[HSE06@PBE] Li2AgH3 in #12: theoretical Eg^dir = 1.844 eV
[PET-MAD-S 1.6 (machine-learned potential)] Ta2NbPO10 in #38: average volume per atom = 15.1 Å³/atom
[PBEsol] indium monobismuthide (InBi) in #71, uniaxial [100] strain of -1%: longest In bond length in the first coordination shell = 3.296 Å, average strain perpendicular to the loading direction = 0.194 %
[AM05] Ti2Pt2SiGe in #115 (remark: without LO-TO splitting): top zone-centre optical mode = 340 cm^-1